Simulation summary

Crystal; System; Functional; Remark; Molecular adsorption energy (negative if bound) [eV]
bare amorphous Al2O3; aniline adsorbed, 1.11 nm² cell; ωB97M-V//r2SCAN+rVV10; "not checked against measurements; one patch of a glass that a learned potential made"; -1.88
amorphous Si3N4 with surface densities of 4.3 NH2 and 4.3 NH per nm²; triethylaluminium adsorbed, 1.16 nm² supercell; optB88-vdW//r2SCAN+rVV10; "not checked against measurements; one patch of a glass that a learned potential made; the slab has a lower form"; -1.88